Computed values

A Zn atom (neighbours O at 1.88, 1.94 and 2.11 Å; H at 1.67 Å; nearest metal In at 2.98 Å; 1.67 Å from the defect) at interstitial H (charge -1; as H on metal; nearest metals Zn at 1.7 Å, In at 1.8 Å, Ga at 3.0 Å, Zn at 3.0 Å and Ga at 3.5 Å) in a-InGaZnO4 model prepared by cooling at 270 K/ps was studied in HSE06 on r2SCAN geometries (remark: such values missed their lab check; a learned potential made the glass; usually not the lowest form at this charge), where its ⁶⁷Zn quadrupolar coupling constant C_Q equals 25.3 MHz and its η (EFG) equals 0.80.

Within ωB97M-V//ωB97X-D3(BJ), the gas-phase dissociative electron attachment e⁻ + SMe → H2CS + H⁻ (parent molecule: methanethiyl radical) (remark: not checked against measurements) is found to have an Eth (thermochemical, 0 K) of 1.47 eV.

gaseous InH2(iPr) (name: dihydrido(isopropyl)indium) was studied in ωB97M-V//ωB97X-D3(BJ), where its C 2p character of the vertically ionized orbital equals 52 %, its H 1s character of the vertically ionized orbital equals 27 %, its In 5p character of the vertically ionized orbital equals 15 % and its √⟨r²⟩ of the orbital emptied upon vertical ionization equals 2.0 Å.

CHCHCHCHCH* + O* -> CHCHCHCCH* + OH* on Cu (111) was studied in rev-vdW-DF2 (remark: not checked against measurements), where its surface reaction energy ΔE, each adsorbate in its own cell equals -0.13 eV.

The (0 0 1) facet of Rh2Si [Pnma, no. 62] (outer planes as cut: Rh/Si/Rh/Rh at depths of 0.0/0.7/0.9/2.0 Å, axes: 5.5 × 3.9 × 7.4 Å) was studied in RPBE//rev-vdW-DF2 (remark: not checked against measurements), where its surface formation energy equals 1.84 J/m^2.

Within r2SCAN + Kubo-Greenwood on PBEsol geometries, randomly placed Al atoms on Ti sites in titanium monoaluminide [P4/mmm, no. 123] (Ti-site fraction 24%, overall site fraction 11.8/100, no phonons, direction-averaged) (remark: not checked against measurements) is found to have a residual (zero-temperature) resistivity of 108 micro-ohm cm and a specific residual resistivity of the defects ρ0/c of 9.2 μΩ cm per % of sites.

Within r2SCAN, antipolar orthorhombic (Pbca) HfO2 with Pb on 3.12% of the cation sites and compensating vacancies on 1.56% of the O sites (stress-free, one quasi-random Hf31PbO63 cell) (remark: not checked against measurements) is found to have an energy difference from the polar Pca2_1 phase, E − E(Pca2_1) of -12.1 meV per formula unit.

the gas-phase dissociative ionization e⁻ + RuBr(CO)2 → Ru(CO)2⁺ + Br + 2 e⁻ was studied in ωB97M-V//ωB97X-D3(BJ) (remark: not checked against measurements), where its Eth (thermochemical, 0 K) equals 10.63 eV.